First-principles data

When Ge(Cd) in hawleyite (CdS) is calculated with DD-RSH-CAM, the closest germanium–sulfur distance, charge state +2 is 2.26 Å and the magnitude of the Ge displacement from its lattice site for defect charge +2 is 0.01 Å.
We ran HSE on Ge substituting for W in free-standing monolayer 2H-WS2 (remark: such sites, shapes and spins missed their lab check) and found that its nearest-neighbor distance of the Ge atom (to S) in the +1 charge state is 2.42 Å, its Bader charge of the Ge atom in charge state +1 is 1.38 e, its nearest-neighbor distance of the Ge atom (to S) in the 0 charge state is 2.38 Å, its Bader charge of the Ge atom in charge state 0 is 1.37 e, its total spin magnetisation (q = -1) is 1 μB and its nearest-neighbor distance of the Ge atom (to S) in the -1 charge state is 2.36 Å.
We ran HSE on Ge substituting for Mo in free-standing monolayer 2H-MoS2 (remark: such sites, shapes and spins missed their lab check) and found that its nearest-neighbor distance of the Ge atom (to S) in the +1 charge state is 2.41 Å, its Bader charge of the Ge atom in charge state +1 is 1.39 e, its nearest-neighbor distance of the Ge atom (to S) in the 0 charge state is 2.38 Å, its Bader charge of the Ge atom in charge state 0 is 1.39 e, its total spin magnetisation (q = -1) is 1 μB and its nearest-neighbor distance of the Ge atom (to S) in the -1 charge state is 2.36 Å.